Computed values

Crystal  Case  Functional  Remark  ¹⁷O quadrupole coupling C_Q (eQV_zz/h) [MHz]  Asymmetry ηQ of the quadrupole coupling tensor
amorphous InGaZnO4  O atom (bonded to 3 In and 1 Zn; 2.77 Å from the defect) at interstitial H (charge +1; as a hydroxyl; nearest metals In at 2.6 Å, In at 2.6 Å, In at 2.8 Å, Ga at 3.3 Å and In at 3.3 Å)  r2SCAN  such values missed their lab check; a learned potential made the glass  2.50  0.58